First-principles data

gas-phase reaction TaF5(PMe3) → TaF5 + PMe3 | ωB97M(2)//PBE0-D3(BJ) (remark: not checked against measurements) | bond dissociation enthalpy at 298 K: 124.2 kJ/mol
a-InGaZnO (In:Ga:Zn = 4:1:1), O atom (neighbours Ga at 1.90 Å (which has 5 O), In at 2.01 Å (5 O), In at 2.07 Å (6 O)), defect-free quenched configuration #3, spectral broadening 1 eV, measured ZnO peak used as the energy calibration standard | LAK with a full core hole on r2SCAN geometries (remark: such values missed their lab check; a learned potential made the glass) | onset of the O K-edge absorption (where the cross-section reaches 0.25 Mb): 531.69 eV | centroid of the O K-edge absorption (over 528 to 548 eV): 538.48 eV | peak energy of the O K-edge absorption (1st of 2 peaks): 534.0 eV | peak energy of the O K-edge absorption (2nd of 2 peaks): 537.3 eV
Cp-covered Ni/Si-terminated NiSi(111), simulation cell of 1.16 nm² in the surface plane | r2SCAN+rVV10//rev-vdW-DF2 (remark: not checked against measurements) | mean formation energy per adsorbate (0.9 per nm², against CH4(g) and H2(g)): 4.75 eV | mean formation energy per adsorbate (1.7 per nm², against CH4(g) and H2(g)): 4.80 eV | mean formation energy per adsorbate (2.6 per nm², against CH4(g) and H2(g)): 4.85 eV | mean formation energy per adsorbate (5.2 per nm², against CH4(g) and H2(g)): 6.33 eV
magnesium-doped HfO$_{2}$ in the polar Pca2_1 phase, Mg on 3.12% of cation sites with compensating V_O on 1.56% of O sites, (001) epitaxial film, 0% biaxial strain, alloy modeled by one Hf$_{31}$MgO$_{63}$ SQS | LDA (remark: not checked against measurements) | mean static permittivity (at fixed strain): 20.9 | static permittivity normal to the film (at fixed strain): 21.3 | mean optical permittivity: 5.08 | static permittivity along the long axis a (at fixed strain): 18.7 | static permittivity along b (at fixed strain): 22.7 | static permittivity along the polar axis c (at fixed strain): 21.3
amorphous In-Zn-O with In:Zn = 1:2, In atom (neighbours O at 2.10, 2.10, 2.12, 2.13, 2.37 and 2.52 Å; nearest metal In at 3.05 Å; 4.2 Å from the defect) at an O vacancy (charge +1; the missing O was bonded to 2 In and 2 Zn; nearest metals In at 1.8 Å, Zn at 2.0 Å, In at 2.6 Å, Zn at 3.0 Å and Zn at 3.0 Å) | LAK on r2SCAN geometries (remark: a learned potential made the glass; this form is never the stable one in HSE06) | net s spin on the atom (in its PAW sphere): 0.000 electrons | net p spin on the atom (in its PAW sphere): 0.000 electrons | net d spin on the atom (in its PAW sphere): 0.001 electrons
monoclinic ZrO2 (P21/c), Cl on O's site, in its lowest form at each charge | r2SCAN (remark: not checked against measurements) | relaxation volume (charge +1, Fermi level at the valence band top): 1.5 Å³ | relaxation volume (charge +1, Fermi level at the conduction band bottom): 1.7 Å³ | slope of the formation energy with tensile biaxial strain in the (001) plane (charge +1, Fermi level at the valence band top): -206 meV/% | slope of the formation energy with tensile strain under uniaxial stress along [100] (charge +1, Fermi level at the valence band top): 37 meV/%
bare Mo(110) slab, reaction Mo(NMe2)4 → Mo(NMe2)3* + NMe2* (Mo(NMe2)4 = tetrakis(dimethylamido)molybdenum) at a full inhibitor layer of bis(dimethylamino)dimethylsilane (bound by SiMe2(NMe2)2 → SiC6H17N2* + ½ H2; 2.0 per nm²), lateral cell area: 1.54 nm² | r2SCAN+rVV10 (remark: not checked against measurements; a product has no bond to the surface, and might desorb; the inhibitors move aside, over an unknown barrier) | reaction energy (from the separated reactants to the adsorbed products): 0.41 eV
NH$_{2}$/NH-terminated β-Si$_{3}$N$_{4}$(0001) (6.0 and 6.0 nm⁻², respectively), reaction N-SiH2(NEt2)* + N → N-SiH2(NEtCHMe)* + NH (hydrogen abstraction by a radical; following N-H* + SiH2(NEt2)2 → N-SiH2(NEt2)* + HNEt2; the grafted Si is bonded to one NH of the surface), periodic cell with a 1.50 nm² cross section | r2SCAN+rVV10 | zero-point correction to the activation barrier (from the adsorbed state): -0.16 eV | zero-point correction to the transition-state energy (relative to the separated reactants): -0.16 eV | zero-point correction to the reaction energy (from the separated reactants to the separated products): -0.17 eV
a-Ga$_{2}$O$_{3}$, O atom (neighbours Ga at 1.85 Å (which has 4 O), Ga at 1.88 Å (5 O), Ga at 2.12 Å (6 O); 2.18 Å from the defect) at an O vacancy (charge +1; the missing O was bonded to 4 Ga; nearest metals Ga at 1.7 Å, Ga at 2.1 Å, Ga at 2.2 Å, Ga at 2.3 Å and Ga at 3.3 Å) | LAK on r2SCAN geometries (remark: a learned potential made the glass; this form is never the stable one in HSE06) | net s spin on the atom (in its PAW sphere): 0.008 electrons | net p spin on the atom (in its PAW sphere): 0.064 electrons
wurtzite AlN (P63mc), O on N's site next to a vacancy of Al, charge +1, spin 3/2, about Cs symmetry, nucleus: Al with 4 N at 1.88 to 1.90 Å, 1.9 Å from the atom with the most spin, mean of 2 alike | DD-PBE0 on HSE06 geometries (remark: a state with opposed spins is lower; the ground state is unsure) | quadrupole coupling eQVzz/h of ²⁷Al: 4.56 MHz | net spin on the atom (in its Voronoi cell): 0.002 electrons
clean TiN(100), reaction [C2H5O]* + Ru(EtCp)2 → EtCp* + [C2H5O]Ru(EtCp) (Ru(EtCp)2 = bis(ethylcyclopentadienyl)ruthenium) at a full inhibitor layer of ethanol (bound by EtOH → C2H5O* + ½ H2; 6.7 per nm²), surface cell area 1.78 nm², p = 10 Pa | transition-state theory on optB88-vdW//r2SCAN+rVV10 (remark: not checked against measurements; from a constrained structure, not a true saddle; with estimated vibrations) | log10 of the rate constant of the reaction from the adsorbed state in s⁻¹ (250 °C): -70.5
In interstitial in hydrogenated amorphous silicon carbonitride (a-SiCN:H, 39 at.% H), averaged over the lowest-energy site in each cell | r2SCAN (remark: not checked against measurements; the glass is a bond-switching model) | transition level above valence band (+1/0): 2.26 eV
amorphous Al2O3 with 7.2 OH per nm², C atom (bonded to H and 2 N) of intact adsorbed imidazole, coverage 0.90 per nm² | r2SCAN on r2SCAN+rVV10 geometries (remark: one small patch, and a learned potential made the glass; the surface is metastable, as it has a lower form) | Bader charge of C (ground state): 1.04 e | Bader charge of C (with the core hole, counting its charge): -0.16 e | adsorbate's gain of Bader electrons with the core hole (which overstates the charge transfer): 0.13
zincblende SiGe (F-43m, No. 216), V$_{\mathrm{Si}}$–H$_{\mathrm{i}}$ pair, an ordered alloy, charge 0, Cs symmetry, local vibrational mode: the highest of 3, mainly a stretch of Ge-H | HSE06 at r2SCAN's lattice | harmonic wavenumber (64-site cell, one k-point): 2011 cm-1
gas-phase dissociation GaMe(NiPr2)⁺ → GaMe + NiPr2⁺ (rearranged) | ωB97M-V//ωB97X-D3(BJ) (remark: not checked against measurements) | dissociation energy at 0 K: 1.08 eV
the reaction cyclo[C(CC)CCCHCHCH]* → cyclo[C(C)CCCHCHCH]* + C* on Ru(10-15) | RPBE//rev-vdW-DF2 | activation barrier from the adsorbed reactant: 1.52 eV
wurtzite GaN with Ca on 25% of the cation sites and Si on 25% of the cation sites, stress-free, one quasi-random Ga24Ca12Si12N48 cell | r2SCAN+rVV10 | mean Born effective charge of N (perpendicular to c): -2.69 e | mean Born effective charge of N (along c): -2.75 e
a single Ru adatom at an A step (with a square microfacet) of Co(0001) | transition-state theory on RPBE (remark: the same calculation in r2SCAN+rVV10 missed its lab check on barriers; only a scale, as the barrier is under 3 kT) | rate per path of hopping on the terrace (100 °C): 1.1e+11 s⁻¹ | rate per path of hopping on the terrace (250 °C): 2.5e+11 s⁻¹ | rate per path of hopping on the terrace (400 °C): 4e+11 s⁻¹
unimolecular decomposition of the isolated MoO$_{2}$Cl(OH) cation to MoO$_{2}$Cl + OH⁺ | ωB97M-V//ωB97X-D3(BJ) (remark: not checked against measurements) | dissociation energy at 0 K: 6.22 eV
amorphous In-Ga-O with In:Ga = 1:1, O atom (bonded to 1 In and 2 Ga; to 2 In and 2 Ga without the defect; 3.51 Å from the defect) at an O vacancy holding one H (charge +1; as H on metal; the missing O was bonded to 3 In and 1 Ga; nearest metals Ga at 1.8 Å, In at 2.3 Å, In at 2.4 Å, Ga at 3.2 Å and In at 3.3 Å) | r2SCAN (remark: such values missed their lab check; a learned potential made the glass) | quadrupole coupling C_Q of ¹⁷O: 2.89 MHz | field-gradient asymmetry η: 0.36
wurtzite GaN (P63mc), Rh on Ga's site, in its lowest form at each charge | HSE06 (remark: not checked against measurements) | transition level above the valence band top at a hydrostatic volume change of -1.5% (+1/0): 1.470 eV | transition level above the valence band top at a hydrostatic volume change of +1.5% (+1/0): 1.435 eV | transition level above the valence band top at -2% biaxial strain in the (001) plane (+1/0): 1.471 eV | transition level above the valence band top at +2% biaxial strain in the (001) plane (+1/0): 1.283 eV | transition level above the valence band top at -1% strain under uniaxial stress along [100] in the most favourable orientation (+1/0): 1.452 eV | transition level above the valence band top at +1% strain under uniaxial stress along [100] in the most favourable orientation (+1/0): 1.450 eV
boron-doped wurtzite Al$_{0.75}$Sc$_{0.25}$N (8.33% of cation sites), relaxed lattice parameters and positions (zero stress), one Al$_{32}$Sc$_{12}$B$_{4}$N$_{48}$ SQS, no configurational averaging | r2SCAN+rVV10 | longitudinal sound speed along c at open circuit: 9.36 km/s
1T-hafnium disulfide, Ge$_{\mathrm{Hf}}$ center, each chemical potential set to the energy per atom of the pure element | rev-vdW-DF2 with HSE06 band edges (remark: not checked against measurements) | formation energy with Fermi level in mid gap: 4.76 eV | most stable charge with Fermi level in mid gap: 0.00 e
gaseous SiO2⁺, doublet, cation of: silicon dioxide | ωB97X-D3(BJ) | zero-point energy: 0.160 eV
polar orthorhombic (Pca21) Hf0.5Zr0.5O2, (001) film at 0% biaxial strain, one quasi-random Hf16Zr16O64 cell, single domain, axis 1 the long one and 3 along the polarization as counted from fluorite | r2SCAN+rVV10 (remark: not checked against measurements) | elastic constant C44: 93 GPa | elastic constant C55: 95 GPa | elastic constant C66: 135 GPa
amorphous phase of InGaZnO$_{4}$ (3 K/ps quench), O atom (bonded to 2 In and 1 Ga; 3.75 Å from the defect) at an O vacancy holding two H (charge +2; as one H on metal and a hydroxyl; the missing O was bonded to 2 In, 1 Ga and 1 Zn; nearest metals Ga at 1.9 Å, Zn at 2.1 Å, In at 2.3 Å, In at 2.5 Å and Zn at 3.3 Å) | LAK on r2SCAN geometries (remark: such values missed their lab check; a learned potential made the glass) | quadrupole coupling C_Q of ¹⁷O: 4.91 MHz
bare Pt(111) versus amorphous HfO2 with 6.7 OH per nm², initial uptake of tetrakis(dimethylamido)hafnium after the inhibitor bis(dimethylamino)dimethylsilane (100 Pa; a layer with a one-molecule gap in each cell wherever it stays), precursor at 10 Pa | transition-state theory on r2SCAN+rVV10 (no better than guessing on published processes) (remark: this method missed its lab check on sticking probabilities; first steps on ideal surfaces, not a film's selectivity; one patch of a glass that a learned potential made; this approach missed its lab check on selectivity; uptake on HfO2 may be too high; uptake on Pt(111) may be too high) | log10 of the uptake rate on Pt(111) over that on HfO2 (150 °C): 0.0 | log10 of the uptake rate on Pt(111) over that on HfO2 (250 °C): 0.0 | log10 of the uptake rate on Pt(111) over that on HfO2 (350 °C): 0.0
gaseous Mo(NCMe), name: (acetonitrile)molybdenum | r2SCAN-D4//ωB97X-D3(BJ) (remark: not checked against measurements) | adiabatic ionization energy (the cation is rearranged): 5.80 eV | vertical electron affinity: 0.48 eV
Si$_{4}$O$_{5}$N$_{2}$ (amorphous), reaction Si-N + H2O → Si-OH + H-N of one molecule with one Si-N bond, attack at Si bearing 2 O and 2 N, one 1.73 Å bond chosen as representative, leaving N attached to 3 Si with its other bonds 131° and 131° from it | r2SCAN+rVV10 (remark: a learned potential made the glass; rough, as the saddle's unstable mode wasn't resolved; the attacked bond doesn't fully break; a higher saddle may lie on the way) | zero-point correction to the transition-state energy (relative to the free gas and the empty glass): 0.06 eV
freestanding (001)-oriented HfO$_{2}$ thin film 8 cation layers thick, cut from the ferroelectric orthorhombic Pca2_1 phase, c as polar axis, positive polar surface functionalized with OH⁻ and negative one with H⁺, areal density 1 per 26 Å² each | LDA on r2SCAN+rVV10 geometries (remark: not checked against measurements) | surface energy (mean of both faces, relative to the crystal and free H2O at 0 K): 1.37 J/m² | energy relative to the bulk monoclinic (P21/c) phase and free H2O at 0 K: 327.9 meV per cation | energy of the crystal that it was cut from relative to the bulk monoclinic (P21/c) phase: 48.6 meV per cation
a-InGaZnO (In:Ga:Zn = 5:1:3), Zn atom (bonded to 4 O; 3.30 Å from the defect) at an O vacancy (charge +2; the missing O was bonded to 2 In and 2 Zn; nearest metals Zn at 2.3 Å, In at 2.6 Å, Zn at 2.8 Å, In at 2.8 Å and Ga at 3.1 Å) | r2SCAN (remark: not checked against measurements; a learned potential made the glass; includes a lasting rearrangement of the glass; without the cell's charged background, about 0.2 eV higher per unit of positive charge; with the core hole its sign may differ) | initial-state Zn 1s binding-energy shift (relative to its element's mean in the defect-free film): 0.06 eV | initial-state Zn 1s binding-energy shift (relative to the same atom without the defect): -0.59 eV
gas-phase dissociative electron attachment e⁻ + SiH2Ph → SiHPh⁻ + H | r2SCAN-D4//ωB97X-D3(BJ) (remark: not checked against measurements) | thermochemical threshold energy at 0 K: 1.65 eV